Simulation summary

crystal & system & theory & remark & Hf 4f7/2 binding energy (referenced to the vacuum level of the adsorbate-free surface, calibrated to one measured line) [eV] \\
\hline
hydroxylated (001) face of monoclinic-phase HfO2 bearing 7.6 bridging OH groups per square nanometer & surface Hf atom (bonded to 6 O, and to F of the adsorbate; 1.2 Å below the adsorbate-free surface's top heavy atom) beside intact adsorbed hexafluoroacetylacetone (enol), surface coverage 0.95 nm⁻² & PBEsol ΔSCF on r2SCAN+rVV10 geometries & its lab check passed, but had no case like this; its calibration, in a metal, may not carry over; at best metastable, as a reacted form is lower; less sure for a transition metal in a compound & 21.49 \\